First-principles data

Q: What does PBEsol give for Ga<sub>2</sub>BN<sub>2</sub>P in No. 44?
A: The energy of formation is -0.5 eV per atom.

Task: estimate the PET-OMat-S (machine-learned potential) result for InAu<sub>2</sub> in No. 227.
Answer: lowest optical phonon at the zone centre (negative if imaginary) -45.81 cm⁻¹